Computed values

Q: What does LAK on r²SCAN geometries give for an In atom (bonded to 5 O; 2.63 Å from the defect) at an O vacancy (charge +2; the missing O was bonded to 2 In and 1 Ga; nearest metals Ga at 1.9 Å, In at 2.4 Å, In at 2.6 Å, Ga at 3.5 Å and Ga at 3.5 Å) in amorphous InGaZnO$_4$ generated with a cooling rate of 270 K/ps (remark: such values missed their lab check, which had only other elements; a learned potential made the glass)?
A: The ¹¹⁵In C_Q is 183 MHz.